* monoclinic HfO2 [P21/c], As on Hf's site, charge -2, spin 1/2, about C1 symmetry, nucleus: O with 1 As at 1.86 Å and 2 Hf at 2.02 to 2.16 Å, 1.86 Å from the atom with the most spin: HSE06 hybrid DFT (remark: this charge is never the stable one) p-orbital spin population in the atom's PAW sphere 0.034 electrons
* α-quartz silica, interstitial sodium atom, charge 0, spin 1/2, about C1 symmetry, nucleus: O with 2 Si at 1.60 to 1.76 Å and 1 Na at 2.42 Å, 1.76 Å from the atom with the most spin: HSE06 hybrid DFT (remark: this charge is never the stable one) p-orbital spin population in the atom's PAW sphere 0.082 electrons